DFT results

At the r2SCAN+D4 level, a Bi_{Te} center (site 3 of 3) in Mg4Zn4S5Te3 (space group P3m1) (1 of 9 replaced) (remark: doubtful: the moment doesn't fit the electron count, so bands are partly filled on this k-mesh) shows a net spin moment of the cell of 0.750 μB and a largest spin moment on one atom of 0.180 μB.
At the rMS-RPBEl level, a Bi_{Si} center in Li4Ca2MgSi2N6 (space group C2/m) (1 of 4 replaced) shows a net spin moment of the cell of 1 μB and a largest spin moment on one atom of 0.228 μB.
According to AM05, a neutral V_{Cs} center (site 2 of 3) in Cs3RbTe2 (space group P-4m2) (24 atoms/cell) has a net spin moment of the cell of 0.999 μB and a largest spin moment on one atom of 0.081 μB.
According to r2SCAN meta-GGA, a Fe_{Ni} center in BaH2Ni3V2O10 (space group R-3m) (1 of 6 replaced) (remark: not the ground state) has a net spin moment of the cell of 14 μB and a largest spin moment on one atom of 3.430 μB.
At the HSE06 hybrid DFT level, a Ge_{Ga} center (site 1 of 4) in Ga4Al3As6Sb (space group R3m) (1 of 12 replaced) (remark: doubtful) shows a net spin moment of the cell of 0.500 μB and a largest spin moment on one atom of 0.054 μB.
According to DFT (PBEsol), Pt substituting for Si (site 1 of 2) in SiO2 (space group P212121) (12.5% Pt) has a net spin moment of the cell of 2 μB and a largest spin moment on one atom of 0.746 μB.
At the TM level, a neutral F vacancy (6-fold site) in Cs2MoF5 (space group P4/mmm) (32-atom cell) (remark: doubtful) shows a net spin moment of the cell of 7 μB and a largest spin moment on one atom of 2.500 μB.
At the DFT (PBEsol) level, a Na_{Nb} center in palmierite-type Ba3Nb2O8 (space group R-3m) (1 of 4 replaced) shows a net spin moment of the cell of 4 μB and a largest spin moment on one atom of 0.941 μB.
At the N12 level, a neutral H_{i} center in CoPd9Cu2 (space group P4/mmm) (48 atoms/cell) (remark: not the ground state; doubtful) shows a net spin moment of the cell of 12.11 μB.
At the r2SCAN meta-GGA level, a Mn_{Nb} center in Nb3Ir (space group Pm-3n) (1 of 24 replaced) (remark: doubtful) shows a net spin moment of the cell of 3.059 μB.
According to HSE12, a neutral V_{Cu} center in CuSO4 (space group P-42c) (24 atoms/cell) has a net spin moment of the cell of 5 μB and a largest spin moment on one atom of 1.032 μB.
At the DFT (PBEsol) level, an As_{Se} center in Zn3SSe2 (space group I-4m2) (1 of 10 replaced) (remark: doubtful: the moment doesn't fit the electron count, so bands are partly filled on this k-mesh) shows a net spin moment of the cell of 0.750 μB and a largest spin moment on one atom of 0.134 μB.
According to MN15-L, a Ru_{Nb} center in m-LaNbO4 (25% Ru-doped) has a net spin moment of the cell of 1 μB and a largest spin moment on one atom of 0.741 μB.
At the optB86b-vdW level, a P_{O} center (site 3 of 7) in La2Zr2GeO9 (space group C2/m) (1 of 18 replaced) shows a net spin moment of the cell of 1 μB and a largest spin moment on one atom of 0.330 μB.
At the optB88-vdW level, a neutral Rh interstitial in Na2LiRhCl6 (space group R3) (30-atom cell) shows a net spin moment of the cell of 1 μB and a largest spin moment on one atom of 1.357 μB.
According to DFT-LDA, a Nb_{Cu} center in stannite-type Cu2ZnGeTe4 (1 of 8 replaced) (remark: doubtful: the moment doesn't fit the electron count, so bands are partly filled on this k-mesh) has a net spin moment of the cell of 0.572 μB and a largest spin moment on one atom of 0.324 μB.